We ran DFT-r2SCAN on neutral nitrogen in an interstitial position in VMnGaC (P-3m1, no. 164) (32-atom supercell, elemental reference states) and found that its ΔE_f is 1.54 eV.
We ran OFR2 on neutral boron in an interstitial position in LaAg5 (F-43m, no. 216) (24-atom simulation cell, La-rich chemical potentials) (remark: doubtful: it includes the strain energy of another functional's geometry) and found that its ΔE_f is 1.68 eV.